| Compound | Symmetry | System | Theory | Remark | Lattice thermal conductivity at 300 K (along c) [W/(m K)] |
|---|---|---|---|---|---|
| ZnInGaO4 | R3m | vanadium replacing gallium, ordered model, charge +2, no free-carrier scattering, 1e20 defects/cm³ | HSE06 (partly with r2SCAN force constants) + T-matrix and Boltzmann transport | the same calculation in r2SCAN missed its lab check on dopants that give free carriers; the defect's scattering is probably a little low; the real, disordered material conducts heat much less well | 16.7 |